HSE06 ΔSCF on r²SCAN+rVV10 geometries run on bare anatase-phase TiO2 (101) substrate, F atom (bonded to Xe, and to Ti of the surface) of intact adsorbed XeF2, 0.86 nm⁻² coverage (remark: its lab check passed, but had no case like this; at best metastable, as a reacted form is lower; less sure, as electrons probably drifted into a level that the hole pulls down) finished: F 1s core ionization energy (relative to the vacuum level of the surface with no adsorbate, calibrated using one experimental peak) = 691.03 eV